DFT results

| compound | symmetry | method | result |
|---|---|---|---|
| Ge11C5 | P3m1 | HSE06 | average DOS within approximately ±0.4 eV of the Fermi level 0.107 states/eV per atom |
| TiRu2PtAl2 | Cmmm | optPBE-vdW | bulk modulus B 201 GPa |